Simulation summary

Calculations on SrSbAs in P3m1, no. 156 (on the lattice of BaSbAs) with HSE (remark: doubtful) yield a Fermi velocity averaged over the Fermi surface of 5.039 10⁵ m/s.